formula	symmetry	system	method	remark	result
LaSc2Ga4	Immm, orthorhombic	-	DFT-r2SCAN	-	volume 21.8 Å³ per atom
K2NaNbSe4	I-42m	(001) surface, 10.9 Å film	TASK	-	electron affinity 3.23 eV
TiV8Mo3	P3m1, trigonal	Pb dopant on a Mo site (Pb(Mo)) (next to 3 Mo, 1 Ti and 12 V), 1 in every 9 substituted	r2SCAN+SOC	-	substitution energy 1.32 eV
Rh2Pd	I4/mmm, tetragonal	-	DFT-HSE06	-	computed band gap 0.00 eV
Rb2ReI6 (111) surface	Fm-3m, cubic	13.0-Å-thick slab	DFT-HSE06	not the ground state	net moment 0.33 μB per atom
Au6Ag2In	C2/m	(010) surface, 4.2 Å film	DFT-r2SCAN	-	surface energy 0.94 J/m²
MnP-type zirconium monotelluride (110) surface	Pnma, orthorhombic	5.0-Å-thick slab	DFT-r2SCAN	-	density of states within about 0.2 eV of the Fermi level 1.035 states/eV per atom
MnBi2Se4	I4_1/amd, tetragonal	neutral Se monovacancy (V(Se)), 28-atom supercell	DFT-PBEsol	-	largest shift of a host atom 2.281 Å
CuInSn	R-3m, rhombohedral	-	DFT-PBEsol	without LO-TO splitting	top optical phonon 160 cm⁻¹
AgZn2GaS4 (100) surface	I-42m, tetragonal	5.5-Å-thick slab	PET-MAD-S 1.6 (machine-learned potential)	-	surface energy 0.75 J/m²
NbRu3	I4/mmm, tetragonal	-	DFT (LDA)	-	density of states within about 0.2 eV of the Fermi level 1.070 states/eV per atom; mean Fermi velocity 4.609 10⁵ m/s
CsO3Br	R3m	(11-20) surface, 6.4 Å film	PBEsol+D3	-	electron affinity 1.29 eV
HfPt4S4Se6	Cm	sheet, 2 layers	rVV10	-	cleavage energy 0.44 J/m²
BaAgTeF	P4/nmm, tetragonal	Cd dopant on an Ag site (Cd(Ag)), 25% Cd doping	DFT-PBEsol	-	computed gap between filled and empty levels 0.000 eV
Y3PSbAs	C2/m, monoclinic	-	BEEF-vdW	-	density of states within about 0.4 eV of the Fermi level 0.149 states/eV per atom
TiIr2 (100) surface	Cmmm, orthorhombic	7.7-Å-thick slab	r2SCAN-L	-	computed band gap 0.00 eV